{"formula": "cubic (SF3)(BF4)", "sg": "P23", "case": "(100) surface plane", "xc": "r2SCAN+rVV10", "surface energy [J/m²]": 0.06}
{"formula": "tetragonal NaZrSb", "sg": "P4/nmm", "xc": "DFT (r2SCAN)", "largest atomic moment [μB]": 0.41, "magnetisation [T]": 0.00, "size of the spin polarisation at Fermi level [%]": 0.00, "lead of parallel spins over the best other order [meV per magnetic atom]": -15}
{"formula": "rhombohedral MgZrN2", "sg": "R-3m", "xc": "DFT (r2SCAN)", "formation energy [eV per atom]": -1.61}
{"formula": "LiHoS2", "sg": "R-3m", "xc": "hybrid DFT (HSE06)", "remark": "4f levels left out", "computed band gap [eV]": 2.82}
{"formula": "monoclinic Rb3Y2ScSe3S3", "sg": "C2/m", "case": "gap: G0W0, wavelength: 193, period: 100, width: 30, height: 150", "xc": "Meep, on r2SCAN with the gap of G₀W₀@r2SCAN", "wire-grid extinction ratio at 193 nm [dB]": 31.5, "wire-grid transmittance at 193 nm [%]": 30}
{"formula": "TiNb3", "sg": "Immm", "xc": "DFT (r2SCAN)", "computed band gap [eV]": 0.00}
{"formula": "triclinic Ca3YCoHf5Ti6O28", "sg": "P1", "xc": "r2SCAN+rVV10", "density [g/cm³]": 6.35, "energy above competing phases [meV/atom]": 18, "cohesive energy [eV/atom]": 7.11}
{"formula": "tetragonal Na7SBr2", "sg": "P4/mmm", "xc": "r2SCAN+rVV10, from the optical spectrum", "plasma energy of the free electrons [eV]": 2.81}
{"formula": "Li6Zn13O16", "sg": "P-43n", "xc": "DFT (r2SCAN)", "bulk modulus [GPa]": 128}
{"formula": "LiBeAl3(NO2)F13", "sg": "R3m", "xc": "r2SCAN+rVV10", "shear modulus [GPa]": 16, "Young's modulus [GPa]": 43}
{"formula": "alpha-RuP4(10-2) surface", "xc": "DFT (r2SCAN)", "surface energy [J/m²]": 1.37}
{"formula": "triclinic Ag(C3H4N2)2(BF4)", "sg": "P-1", "xc": "the Bethe-Salpeter equation (on r2SCAN's bands, from G0W0's gap)", "computed photon energy of the first bright exciton (counted from G0W0's gap) [eV]": 4.91}
{"formula": "trigonal HfAs2S2", "sg": "P-3m1", "xc": "r2SCAN+rVV10", "bulk modulus [GPa]": 33}
{"formula": "trigonal AlSi6As", "sg": "P3m1", "xc": "Boltzmann transport at a constant relaxation time (r2SCAN's bands fitted to HSE06's, with spin-orbit coupling)", "Seebeck coefficient with 10²⁰ electrons per cm³ at 300 K from the bands alone [μV/K]": -111, "conductivity mass with 10²⁰ holes per cm³ at 300 K [mₑ]": 1.30, "Seebeck coefficient with 10²⁰ holes per cm³ at 300 K from the bands alone [μV/K]": 141, "ratio of the best axis's peak power factor with electrons at 300 K to the worst axis's at that doping": 1000, "ratio of the best axis's peak power factor with holes at 300 K to the worst axis's at that doping": 1000, "complexity factor with 10²⁰ electrons per cm³ at 300 K": 3.8}
{"formula": "tetragonal Os3GaAlGe3", "sg": "P-4", "xc": "hybrid DFT (HSE06)", "computed band gap [eV]": 1.28}
{"formula": "orthorhombic BaSrHgGe", "sg": "Imma", "xc": "Boltzmann equation in r2SCAN", "remark": "without scattering by electrons; metallic, and in good metals electrons carry most of the heat; the lattice part leaves out scattering by electrons, so may be too high", "ratio of the best direction's lattice thermal conductivity to the worst's at 300 K by the Boltzmann equation in r2SCAN": 3.92, "lattice thermal conductivity in its worst direction at 300 K by the Boltzmann equation in r2SCAN [W/(m K)]": 0.42, "mean lattice thermal conductivity in r2SCAN at 300 K [W/(m K)]": 1.19}
{"formula": "cubic KBaInH6", "sg": "F-43m", "xc": "hybrid DFT (HSE06)", "computed least direct gap [eV]": 3.22, "density [g/cm³]": 3.62}
{"formula": "monoclinic OsIrGeP3", "sg": "Pm", "xc": "hybrid DFT (HSE06)", "volume [Å³ per atom]": 15.1}
{"formula": "monoclinic SrY2Te4(111) surface", "sg": "P2/m", "xc": "r2SCAN+rVV10", "ionization energy [eV]": 5.15}
{"formula": "rhombohedral Cu3TaTe3Se", "sg": "R3m", "xc": "DFT (r2SCAN)", "bulk modulus [GPa]": 35}
{"formula": "InGeAsSe", "sg": "R3m", "case": "temperature: 300, bands: hse06, carriers: electrons, doping: 19", "xc": "strained cells' levels (r2SCAN, without spin-orbit coupling)", "electrons' deformation potential [eV]": 2.5}
{"formula": "monoclinic Ag2In2TeSe3", "sg": "C2", "xc": "r2SCAN+rVV10", "formation energy [eV per atom]": -0.45}
{"formula": "rhombohedral La3Mg2N4", "sg": "R-3m", "xc": "r2SCAN+rVV10", "bulk modulus [GPa]": 126}
{"formula": "orthorhombic CuInSeS", "sg": "I212121", "xc": "hybrid DFT (HSE06)", "lattice thermal conductivity in its best direction at 300 K by the Boltzmann equation in HSE06 [W/(m K)]": 5.77}